First-principles data

rock-salt LaP in Fm-3m; r2SCAN meta-GGA; bulk elastic modulus: 76 GPa; vs observed: bulk modulus = 67 GPa
RbBrCl2 in P63/mmc; HSE06+D3; ΔH_f: -1.13 eV/atom; vs observed: RbBrCl2 (phase not stated): formation enthalpy = -116.2 kcal/mol (298 K)
(01-12) rhombohedral TiSnCl6 surface in R-3, rhombohedral; r2SCAN+rVV10; VBM depth below vacuum: 6.87 eV
hexagonal BiTa3S6 in P63/mcm, hexagonal; r2SCAN meta-GGA; shear elastic modulus: 53 GPa; E: 130 GPa
tetragonal ZnGaAlS4 in I-4, tetragonal; r2SCAN meta-GGA; shear elastic modulus: 31 GPa; E: 78 GPa
Cs8Pb7CdO12 in R3, temperature: 300; Boltzmann equation in PET-MAD, on a structure that the potential relaxed and DFT didn't; directionally averaged lattice contribution to the thermal conductivity at 300 K (MLFF + BTE): 0.61 W/mK; lattice thermal conductivity along the most conductive direction at 300 K from the Boltzmann transport equation with a machine-learned potential: 0.62 W/mK; lattice thermal conductivity along the least conductive direction at 300 K (BTE, machine-learned potential): 0.60 W/mK; ratio of maximum to minimum directional lattice thermal conductivity at 300 K from the Boltzmann transport equation with a machine learning interatomic potential: 1.03; isotropic average of κ_l at 300 K in the absence of isotopic disorder (MLFF-based Boltzmann transport calculation): 0.61 W/mK; mean relative phonon linewidth at 300 K (BTE, machine-learning potential): 7.71 %
triclinic Rb4LiSn8TeBr3Cl16 in P1, triclinic; HSEsol; calculated E_g^dir: 3.53 eV; calculated band-gap energy (incl. SOC): 3.40 eV; ρ: 3.76 g/cm³; E_compound − E_competing phases: 26 meV/atom
orthorhombic Co3RuB5 in Cmcm, orthorhombic; r2SCAN meta-GGA (remark: the magnetic order is undecided); magnetic moment per atom: 0.00 Bohr magnetons per atom
NaInSb3As in Pnma; HSE06 hybrid DFT; calculated E_g^dir: 0.94 eV
Hf2TiIr3Bi2Sb in I-4m2; Meep, on r2SCAN with the gap of HSE06; wire grid polarizer contrast ratio at 365 nm: 57.0 dB; wire-grid transmittance T at λ = 365 nm: 57 %
orthorhombic Sr3InAs3 in Pnma, orthorhombic; r2SCAN+rVV10; ρ: 4.89 g/cm³; E_compound − E_competing phases: -27 meV/atom; E_coh: 3.74 eV/atom
orthorhombic ZnAl2 in Cmcm, orthorhombic; r2SCAN meta-GGA; middle principal plasma frequency normalised by the highest: 0.90; planar-surface α_s: 8 %; T_vis (daylight, 10 nm thick film): 9 %; LSPR quality factor −ε′/ε″ (λ = 633 nm): 3.24; reflectivity R(λ = 633 nm): 93 %; absolute reflectance anisotropy between polarizations at 633 nm: 0 points
orthorhombic AgSn3 in Pmm2, orthorhombic; a learned potential, harmonic, on a structure that the potential relaxed and DFT didn't; lowest Γ-point optical phonon frequency from a machine-learned potential (negative if imaginary): -28 cm⁻¹; highest Γ-point phonon frequency without LO-TO splitting (machine-learning potential): 129 cm⁻¹; MLIP-predicted frequency of the softest cell-doubling mode (negative for an unstable mode): -30 cm⁻¹; frequency of the most unstable phonon mode with a machine-learned interatomic potential (negative, or 0 if all modes are stable): -30 cm⁻¹; highest phonon wavenumber calculated with a machine-learning force field: 145 cm⁻¹
LuN in F-43m; HSE06 hybrid DFT; calculated energy gap: 3.18 eV; vs observed: LuN (rock-salt, Fm-3m): band gap = 1.55 eV
alpha-vanadyl sulfate in P4/n, tetragonal, temperature: 300; r2SCAN+U; four-phonon contribution to the total scattering rate of heat-carrying phonons at 300 K (BTE, r2SCAN+U): 10.8 %; phonon mean free path at 50% cumulative lattice thermal conductivity at 300 K (BTE, r2SCAN+U): 30.0 nm
orthorhombic Sc2SbS in Pnma, orthorhombic; Eliashberg theory (on r2SCAN's linear response, with PBEsol's spin-orbit correction); r2SCAN electronic specific heat coefficient γ, including any spin-orbit correction: 3.91 mJ/(mol K²); superconducting transition temperature from anisotropic Eliashberg theory in r2SCAN, including any correction for spin-orbit coupling: 0.0 K; r2SCAN electron-phonon coupling constant λ including any spin-orbit correction: 0.18; r2SCAN superconducting transition temperature from isotropic Eliashberg theory including any spin-orbit correction: 0.0 K; λ_ep⟨(ħω)²⟩: 111 meV²; r2SCAN logarithmically averaged phonon energy ħω_log, with the spin-orbit coupling correction if any: 22.1 meV
Cu3Zn2Ga in P-3m1; G0W0 from r2SCAN; electron inelastic mean free path λ at 5 eV in the G0W0 approximation: 5.8 nm; G0W0 hole lifetime at 2 eV: 17.3 fs; hole λ_inel (2 eV, G₀W₀): 11.2 nm
cubic HfTaNb2 in Fm-3m, cubic; r2SCAN meta-GGA; mean atomic volume: 18.9 Å3/atom
rhombohedral AlSi3C3N in R3m, rhombohedral; HSE06 with spin-orbit coupling where it matters, at 300 K; n-type DOS effective mass m_d* at the HSE06 level: 0.67 m_e
tetragonal LaFeC in P42/mmc, tetragonal; r2SCAN meta-GGA; ΔH_f: -0.10 eV/atom
CsBaBi in P4/nmm, (001) surface; r2SCAN meta-GGA; VBM depth below vacuum: 2.26 eV
Rb3ReO5 in P-421m; r2SCAN0 (remark: without LO-TO splitting); highest-frequency Γ mode without LO–TO splitting: 940 cm⁻¹
trigonal Ag2AlO2 in P-3m1, trigonal; r2SCAN meta-GGA; ΔH_f: -1.71 eV/atom
cubic Ti4ON3 in Pm-3m, cubic; r2SCAN meta-GGA; r2SCAN resistivity of a square wire of width 8 nm at 300 K, including any spin-orbit correction: 32.2 uOhm cm; Drude scattering time τ at 300 K: 3.1 fs; phonon-limited resistivity at 77 K from the Ziman formula (r2SCAN, including any spin-orbit correction): 3.14 uOhm cm; intraband plasma energy at the r2SCAN level: 7.65 eV; r2SCAN phonon-limited temperature coefficient of resistivity α at 300 K with any correction for spin-orbit coupling: 0.395 % per K; r2SCAN electrical resistivity anisotropy ratio (max/min, including any SOC correction): 1.00